{"formula": "WSi", "sg": "P4/nmm", "case": "As substituting for Si, 1 in 16", "xc": "hybrid DFT (HSE06)", "substitutional energy [eV]": 0.69}
{"formula": "orthorhombic MgSiN2", "sg": "Pna21", "case": "B substituting for Si, 1 in 8", "xc": "DFT (r2SCAN)", "substitutional energy [eV]": 3.96}
{"formula": "CoHf6Se2", "sg": "P31m", "case": "Te_Se, 1 in 6", "xc": "vdW-DF3-opt1", "remark": "doubtful: it includes the strain energy of another functional's geometry", "substitutional energy [eV]": 0.89}
{"formula": "PtIn2", "sg": "Fm-3m", "case": "As substituting for Pt, 1 in 8", "xc": "DFT-LDA", "remark": "doubtful: it includes the strain energy of another functional's geometry", "substitutional energy [eV]": 0.86}
{"formula": "In3Ga3As2Sb4", "sg": "Pmm2", "case": "Zn substituting for Ga (site 1 of 3), 1 in 6", "xc": "hybrid DFT (HSE06)", "remark": "doubtful: it includes the strain energy of another functional's geometry", "substitutional energy [eV]": 0.60}
{"formula": "Ga3InPAs3", "sg": "R3m", "case": "Cd_In, 1 in 4", "xc": "r2SCAN+rVV10", "substitutional energy [eV]": 0.72}
{"formula": "MgPb3Sn2Te6", "sg": "P-1", "case": "Bi substituting for Te (next to 3 Pb and 3 Sn), 1 in 18", "xc": "r2SCAN+SOC", "remark": "doubtful: it includes the strain energy of another functional's geometry", "substitutional energy [eV]": 1.18}
{"formula": "hexagonal GeSb4Te7", "sg": "P-3m1", "case": "Ir substituting for Ge, 1 in 4", "xc": "hybrid DFT (HSE06)", "remark": "doubtful: it includes the strain energy of another functional's geometry", "substitutional energy [eV]": 0.46}
{"formula": "AgNi6S8", "sg": "R-3", "case": "Se_S (next to 1 Ag and 3 Ni), 1 in 16", "xc": "SOGGA", "remark": "doubtful: it includes the strain energy of another functional's geometry", "substitutional energy [eV]": 0.31}
{"formula": "parkerite-type Bi2Ni3Se2", "case": "Pt_Ni (site 1 of 3), 1 in 12", "xc": "DFT (r2SCAN)", "substitutional energy [eV]": -0.19}
{"formula": "HgCu2GeS2Se2", "sg": "C2", "case": "Bi_Se, 1 in 8", "xc": "r2SCAN+D3(BJ)+SOC", "remark": "doubtful: it includes the strain energy of another functional's geometry", "substitutional energy [eV]": 1.64}
{"formula": "Ca2Ni4AlSi3", "sg": "C222", "case": "Sb substituting for Si (4-fold site), 1 in 9", "xc": "r2SCAN+SOC", "substitutional energy [eV]": 0.22}